First-principles data

| Crystal | Space group | Method | Result |
|---|---|---|---|
| GaFe₂MoN | P4/mmm | DFT (r2SCAN) | minimum iron–nitrogen bond distance d_min 1.90 Å; minimum molybdenum–nitrogen bond distance d_min 2.04 Å; minimum molybdenum–gallium bond distance d_min 2.69 Å |
| Rh₄Ni₅V₄ | I4/m | DFT (r2SCAN) | nearest-neighbour spacing d(Ni–Ni) 2.45 Å; minimum vanadium–rhodium bond distance d_min 2.46 Å; minimum vanadium–nickel bond distance d_min 2.47 Å |
| GaRuNiV | F-43m | DFT (r2SCAN) | minimum nickel–gallium bond distance d_min 2.55 Å; minimum vanadium–nickel bond distance d_min 2.55 Å; minimum vanadium–ruthenium bond distance d_min 2.55 Å |
| antiperovskite AlPr₃C | - | DFT (r2SCAN) | minimum praseodymium–carbon bond distance d_min 2.58 Å; minimum praseodymium–aluminum bond distance d_min 3.64 Å |
| NiCaGe₂Si | I4mm | DFT (r2SCAN) | minimum nickel–silicon bond distance d_min 2.22 Å; minimum nickel–germanium bond distance d_min 2.38 Å; minimum calcium–silicon bond distance d_min 3.11 Å |
| Rh₄NiLa₂Ge₃ | P-4m2 | DFT (r2SCAN) | minimum rhodium–germanium bond distance d_min 2.48 Å; minimum nickel–rhodium bond distance d_min 2.49 Å; minimum lanthanum–rhodium bond distance d_min 3.20 Å |
| Al₄PdCoY₂ | Amm2 | DFT (r2SCAN) | minimum cobalt–aluminum bond distance d_min 2.43 Å; minimum palladium–aluminum bond distance d_min 2.55 Å; minimum yttrium–cobalt bond distance d_min 2.79 Å; minimum yttrium–palladium bond distance d_min 2.86 Å |
| MgAg4Ga4 | C2/m | DFT (r2SCAN) | minimum silver–gallium bond distance d_min 2.67 Å; nearest-neighbour spacing d(Ga–Ga) 2.68 Å; minimum magnesium–silver bond distance d_min 2.85 Å |
| AlGaLa₆ | I4/mmm | DFT (r2SCAN) | minimum lanthanum–aluminum bond distance d_min 3.27 Å; minimum lanthanum–gallium bond distance d_min 3.27 Å; nearest-neighbour spacing d(La–La) 3.49 Å |
| PdCeTlSe₃ | P2₁/m | r2SCAN+rVV10 | minimum palladium–selenium bond distance d_min 2.47 Å; minimum cerium–selenium bond distance d_min 2.83 Å; minimum thallium–selenium bond distance d_min 3.25 Å |
| Fr2UI6 | Fm-3m | r2SCAN+U | minimum uranium–iodine bond distance d_min 3.02 Å; minimum francium–iodine bond distance d_min 4.29 Å |
| Ga₂Ru₃V | P4/mmm | DFT (r2SCAN) | minimum vanadium–ruthenium bond distance d_min 2.57 Å; minimum ruthenium–gallium bond distance d_min 2.58 Å |
| Ca2Ni2Sn3 | C2/m | DFT (r2SCAN) | minimum nickel–tin bond distance d_min 2.60 Å; minimum calcium–nickel bond distance d_min 2.98 Å |
| Cs2As3 | Fmmm | r2SCAN+rVV10 | nearest-neighbour spacing d(As–As) 2.38 Å; minimum cesium–arsenic bond distance d_min 3.71 Å |
| TiScK₂As₂O | Immm | DFT (r2SCAN) | minimum titanium–oxygen bond distance d_min 2.09 Å; minimum scandium–oxygen bond distance d_min 2.17 Å; minimum scandium–arsenic bond distance d_min 2.75 Å; minimum potassium–oxygen bond distance d_min 3.05 Å |
| Y2Rh5GeB2 | P4/mbm | DFT (r2SCAN) | minimum rhodium–boron bond distance d_min 2.26 Å; minimum rhodium–germanium bond distance d_min 2.68 Å; minimum yttrium–boron bond distance d_min 2.68 Å |
| AuKSe₅ | Ibam | r2SCAN+rVV10 | nearest-neighbour spacing d(Se–Se) 2.36 Å; minimum gold–selenium bond distance d_min 2.43 Å; minimum potassium–selenium bond distance d_min 3.29 Å |
| GaPd₆Fe₂ | Fmmm | DFT (r2SCAN) | minimum iron–palladium bond distance d_min 2.57 Å; minimum palladium–gallium bond distance d_min 2.58 Å |
| MoCr10C3 | Fm-3m | DFT (r2SCAN) | minimum chromium–carbon bond distance d_min 2.13 Å; minimum molybdenum–chromium bond distance d_min 2.52 Å |
| FeGdBa₂O₆ | Fm-3m | r2SCAN+U | minimum iron–oxygen bond distance d_min 1.88 Å; minimum gadolinium–oxygen bond distance d_min 2.24 Å; minimum barium–oxygen bond distance d_min 2.92 Å |
| Ga₁₁In₁₇Ag | Cm | DFT (r2SCAN) | nearest-neighbour spacing d(Ga–Ga) 2.64 Å; minimum indium–gallium bond distance d_min 2.79 Å; minimum silver–gallium bond distance d_min 2.81 Å; nearest-neighbour spacing d(In–In) 2.94 Å |
| In₂Au₂Se₃S | C2 | r2SCAN+rVV10 | minimum gold–sulfur bond distance d_min 2.35 Å; minimum gold–selenium bond distance d_min 2.44 Å; minimum indium–selenium bond distance d_min 2.55 Å |
| PtNi | P2/m | DFT (r2SCAN) | minimum nickel–platinum bond distance d_min 2.55 Å |
| Fe3NiRh6 | P21/m | DFT (r2SCAN) | minimum nickel–rhodium bond distance d_min 2.53 Å; minimum iron–rhodium bond distance d_min 2.55 Å; nearest-neighbour spacing d(Rh–Rh) 2.61 Å |